DFT results

Compound, Space group, Case, Functional, Result
15R-SiC, -, "substitutional tellurium impurity at the silicon site (TeSi) (site 4 of 5), on 1 of 35 sublattice sites", r²SCAN+D3(BJ)-ATM, substitution energy 7.6 eV
tantalum nickel germanide Ta2NiGe, No. 11, "(010) facet, 7.2 Å thick", PBEsol, surface energy 2.7 J/m2